With r²SCAN, we obtain for an O atom (bonded to 1 In, 1 Ga and 1 Zn; 3.77 Å from the defect) at interstitial H (charge -1; as a hydroxyl; nearest metals Zn at 2.4 Å, Ga at 2.4 Å, Ga at 2.5 Å, Ga at 2.6 Å and In at 2.7 Å) in amorphous InGaZnO4 with a low mass density of 5.53 g cm⁻³ (remark: not checked against measurements; a learned potential made the glass; metals trap two of the electrons, and in HSE06 such forms are almost never as stable as charge +1; includes a lasting rearrangement of the glass; without the cell's charged background, about 0.2 eV higher per unit of positive charge; with the core hole its sign may differ) an initial-state chemical shift of the O 1s binding energy from its mean in the defect-free film of 0.07 eV and an initial-state chemical shift of the O 1s XPS binding energy from the same atom's defect-free value of -0.06 eV.
With ωB97M-V//ωB97X-D3(BJ), we obtain for the appearance of Cl⁺ from gaseous GaCl(OH) under electron impact (co-products: Ga(OH) + 2 e⁻) (remark: not checked against measurements) a thermochemical threshold Eth(0 K) of 15.06 eV.
With HISS, we obtain for interstitial H near the interface of amorphous Al2O3 on amorphous SiO2 (1.5 Å into the amorphous SiO2 from interface 2, bonded to 1 O at charge +1, bonded to 1 Al at charge -1, Fermi level at the VBM of amorphous Al2O3, against H2 molecules) (remark: one site in one model; not checked against measurements) a formation energy (q = +1) of -4.03 eV and a formation energy (q = -1) of 5.47 eV.
With RPBE//rev-vdW-DF2, we obtain for the reaction CH3CH(CH)NC(CH3)NCH(CH)CH3* + O* → CH3CH(C)NC(CH3)NCH(CH)CH3* + OH* on the Co(0001) surface (remark: not checked against measurements) a ΔrE for separately adsorbed species of 0.11 eV.